First-principles data

r²SCAN gives KGaF4 in P4/mmm (remark: doubtful: two programs disagree under PBEsol) a hole mass (harmonic mean over directions) of 1.459 m_e.
WC predicts that Ti2Hf2N4SO in Amm2, #38 has a hole mass (harmonic mean over directions) of 0.608 m_e.
r2SCAN+SOC gives Ca2SeF2 in I4/mmm, #139 a hole mass (harmonic mean over directions) of 0.717 m_e.
GGA-PBEsol gives the barium strontium magnesium sulfide Ba3SrMg2S6 in Cm, #8 a hole mass (harmonic mean over directions) of 0.608 m_e, a shear modulus (Hill average) of 21.26 GPa, a Young's modulus (Hill average) of 54.47 GPa, a Poisson's ratio (Hill average) of 0.281 and a longitudinal speed of sound in a polycrystal of 4.238 km/s.
HISS predicts that the calcium zinc mercury arsenide Ca4Zn3HgAs4 in P1, #1 has a hole mass (harmonic mean over directions) of 0.479 m_e and an energy of mixing from CaZnAs and CaHgAs in the C2/m structure of -8.679 meV/atom.
GGA-PBEsol predicts that Ca3AsBrCl2 in P4/mmm, #123 has a hole mass (harmonic mean over directions) of 0.364 m_e, a shear modulus (Hill average) of 26.15 GPa, a Young's modulus (Hill average) of 64.41 GPa, an elastic constant C11 of 93.64 GPa and an elastic constant C12 of 11.27 GPa.
GGA-PBEsol gives LuGaNb2O8 in Cm (remark: doubtful) a hole mass (harmonic mean over directions) of 2.687 m_e.
GGA-PBEsol gives ScCd2NaSe3S in Cm, #8 a hole mass (harmonic mean over directions) of 0.905 m_e, a shear modulus (Hill average) of 9.04 GPa, a Young's modulus (Hill average) of 25.32 GPa, a Poisson's ratio (Hill average) of 0.400 and a longitudinal speed of sound in a polycrystal of 3.599 km/s.
r2SCAN+rVV10 gives Sn2Cl3Br in Cmcm, #63 a hole mass (harmonic mean over directions) of 1.569 m_e.
r²SCAN gives CdSrSbH in P3m1, #156 a hole mass (harmonic mean over directions) of 0.254 m_e.
LDA predicts that Al7P5As2 in R3m has a hole mass (harmonic mean over directions) of 0.387 m_e.
r²SCAN gives B2PN in I-42d, #122 a hole mass (harmonic mean over directions) of 0.822 m_e, a shear modulus (Hill average) of 236.5 GPa, a Young's modulus (Hill average) of 535.7 GPa, an elastic constant C11 of 511.6 GPa and an elastic constant C12 of 110.5 GPa.
LDA gives the cesium magnesium arsenide CsMgAs in C2/m, #12 a hole mass (harmonic mean over directions) of 0.235 m_e.
WC gives SrRbCsSe2O8 in R3m, #160 (remark: doubtful) a hole mass (harmonic mean over directions) of 4.000 m_e.
r²SCAN predicts that the aluminum vanadium oxide AlVO4 in Cmcm, #63 has a hole mass (harmonic mean over directions) of 1.923 m_e and a highest zone-centre vibration of the computed cell of 989.7 cm⁻¹.
HSE predicts that Bi2ZrO5 in Cmc21 (remark: doubtful) has a hole mass (harmonic mean over directions) of 2.823 m_e.